formula	symmetry	system	functional	remark	result	experiment
Ba4AsSbBr2	P2/m	-	r2SCAN meta-GGA	doubtful	mean clamped-ion dielectric constant 5.550; long-wavelength index of refraction (isotropic average) 2.356	-
NaLiH2Se2	P1	-	r2SCAN meta-GGA	-	mean clamped-ion dielectric constant 3.032; long-wavelength index of refraction (isotropic average) 1.741	-
As1 Ca2 Rb2 Sb1	P4mm	-	r2SCAN meta-GGA	-	mean clamped-ion dielectric constant 5.337; long-wavelength index of refraction (isotropic average) 2.310	-
Cd2 P4 Si1 Sn1	I-4	-	DFT (PBEsol)	doubtful	mean clamped-ion dielectric constant 11.87; long-wavelength index of refraction (isotropic average) 3.445	-
Ag1 Cu1 Fr2 O4	Amm2	-	DFT (PBEsol)	doubtful	mean clamped-ion dielectric constant 4.237; long-wavelength index of refraction (isotropic average) 2.058	-
Cd3 S3 Te1 Zn1	Pm	-	DFT (PBEsol)	doubtful	mean clamped-ion dielectric constant 6.939; long-wavelength index of refraction (isotropic average) 2.634	-
CsScS2	R3m	-	r2SCAN meta-GGA	-	mean clamped-ion dielectric constant 5.295; long-wavelength index of refraction (isotropic average) 2.301; double refraction (n<sub>e</sub> − n<sub>o</sub>) -0.188	-
Pb2 Sr1 Te3	P-3m1	-	DFT (PBEsol)	doubtful	mean clamped-ion dielectric constant 13.89; isotropic average of the lattice thermal conductivity tensor at 300 K 1.399 W m-1 K-1; 300 K lattice thermal conductivity (LTC) transverse to the c axis 1.349 W m-1 K-1; c-axis κ<sub>lat</sub> at 300 K 1.499 W m-1 K-1; average κ<sub>L</sub> at 300 K (isotopically pure) 1.403 W m-1 K-1; long-wavelength index of refraction (isotropic average) 3.727	-
Cd1 Hg1 S5 Zn3	R3m	-	DFT (PBEsol)	doubtful	mean clamped-ion dielectric constant 6.977; isotropic average of the lattice thermal conductivity tensor at 300 K 3.093 W m-1 K-1; 300 K lattice thermal conductivity (LTC) transverse to the c axis 4.101 W m-1 K-1; average κ<sub>L</sub> at 300 K (isotopically pure) 3.208 W m-1 K-1; long-wavelength index of refraction (isotropic average) 2.642	-
Cd1 Cl4 Zn1	P222<sub>1</sub>	-	r²SCAN+D3(BJ)-ATM	-	mean clamped-ion dielectric constant 2.841; long-wavelength index of refraction (isotropic average) 1.685	-
Be4 Hg1 S5	I-4m2	uniaxial strain ∥ [110]: -2%	GAM	-	mean clamped-ion dielectric constant 5.687; long-wavelength index of refraction (isotropic average) 2.385	-
LaScAg2F8	I4/mmm	-	r²SCAN+D3(BJ)-ATM	-	mean clamped-ion dielectric constant 2.752; long-wavelength index of refraction (isotropic average) 1.659; double refraction (n<sub>e</sub> − n<sub>o</sub>) -0.007	-
Cd1 Cu1 K1 S2	Cmme	-	LDA+U	-	mean clamped-ion dielectric constant 5.249; long-wavelength index of refraction (isotropic average) 2.291	-
Cs1 K2 Rb1 Se2	P4mm	-	DFT-LDA	-	mean clamped-ion dielectric constant 3.906; long-wavelength index of refraction (isotropic average) 1.976; double refraction (n<sub>e</sub> − n<sub>o</sub>) 0.037; lowest optical phonon frequency at Γ (imaginary shown as negative) 48.06 cm-1	-
Cs4Ca4SbPAs2	I4mm	-	DFT (PBEsol)	-	mean clamped-ion dielectric constant 6.250; long-wavelength index of refraction (isotropic average) 2.500; double refraction (n<sub>e</sub> − n<sub>o</sub>) -0.056	-
monoclinic lanthanum niobate	-	(010) in-plane biaxial strain of +1%	r²SCAN+D3(BJ)-ATM	-	mean clamped-ion dielectric constant 4.392; long-wavelength index of refraction (isotropic average) 2.096	unstrained LaNbO4 (fergusonite, C2/c): refractive index 2.094 (single crystal, middle principal value)